Computed values

Compound; Theory; Length of the Ge-H bond to the dissociating ligand before dissociation [Å]; Overall Wiberg-Mayer bond order between the leaving ligand and the rest of the complex; Inverse compliance constant of the breaking bond [N/m]; Total Bader charge of the departing ligand in the reactant complex [e]; Electronic dissociation energy with fragments kept at their geometries in the reactant [kJ/mol]
the gas-phase reaction GeH2Br2 → GeHBr2 + H; PBE0-D3(BJ); 1.521; 0.91; 278; -0.29; 333